Calculated properties

compound; space group; case; theory; remark; result
AsS5Sc3Y3; Cm; -; mBEEF; -; density of states within about 0.4 eV of the Fermi level 0.464 states/eV per atom
HfSbSc; P4/nmm; In atom occupying a Sb lattice site (In_Sb), 1 in 8; r2SCAN meta-GGA; -; density of states within about 0.4 eV of the Fermi level 0.712 states/eV per atom
Ir3Pt; C2/m; -; DFT (PBEsol); -; density of states within about 0.4 eV of the Fermi level 1.077 states/eV per atom
Ge2Ni2Yb; I4/mmm; neutral B interstitial (B_i), 25-atom cell; DFT (PBEsol); doubtful: the average over energy may be far from the value at the Fermi level itself, and can even change the other way; density of states within about 0.4 eV of the Fermi level 2.424 states/eV per atom
N4NbTa2Zr; P-6m2; neutral Nb-site vacancy (V_Nb), 32-atom cell; r²SCAN+D3(BJ)-ATM; -; density of states within about 0.4 eV of the Fermi level 0.325 states/eV per atom
MgInVO4; Imma; -; OFR2; -; "density of states within about 0.4 eV of the Fermi level 0.338 states/eV per atom; spin polarisation near the Fermi level 99.98 %; largest spin moment on one atom 1.829 μB"
La6YSe8; I4/mmm; neutral La vacancy, 30-atom cell; DFT (PBEsol); -; density of states within about 0.4 eV of the Fermi level 0.423 states/eV per atom
CSi5; P2/m; B atom occupying a C lattice site (B_C), 1 in 4; r2SCAN meta-GGA; -; density of states within about 0.4 eV of the Fermi level 0.135 states/eV per atom
AlHf4P; I422; Zr atom occupying a Hf lattice site (Zr_Hf), 1 in 16; r2SCAN meta-GGA; -; density of states within about 0.4 eV of the Fermi level 0.425 states/eV per atom
NbO6Ta2; P42/mnm; neutral Ta-site vacancy (V_Ta), 36-atom cell; MS-B86bl; -; density of states within about 0.4 eV of the Fermi level 0.247 states/eV per atom
ZrTe2; P63mc; -; TM; -; density of states within about 0.4 eV of the Fermi level 0.328 states/eV per atom
ordered Ga0.7Al0.3; P-1; Li atom occupying a Ga lattice site (Li_Ga) (site 4 of 4), 1 in 28; DFT (PBEsol); doubtful: the cells may differ in a second way, such as a distortion that only some of them made, so their differences needn't come from the stated change; density of states within about 0.4 eV of the Fermi level 0.364 states/eV per atom